gaseous GeHMe2Cl⁻, doublet, anion of: chlorodimethylgermane by ωB97X-D3(BJ) (remark: the ion is at best metastable) => C-Ge-H angle 102 degrees, Cl-Ge-H angle 157 degrees